Calculations on amorphous indium-gallium-zinc oxide with a cation ratio of In:Ga:Zn = 3:1:1 with G₀W₀@r²SCAN (remark: a learned potential made the glass; larger cells give narrower gaps) yield a calculated E_g (incl. band tails) of 2.55 eV. Calculations on a-In-Hf-O with an In:Hf atomic ratio of 5:1 with DD-RSH-CAM (Thomas-Fermi range) (remark: a learned potential made the glass; not checked against measurements; this method's gaps are too wide, to judge by measurements on In-Ga-Zn oxides; larger cells give narrower gaps) yield a calculated E_g (incl. band tails) of 3.86 eV.